* RuRh₂Zn (space group I4̄m2): LAK (remark: doubtful: it includes the strain energy of another functional's geometry) ΔHf -0.05 eV atom⁻¹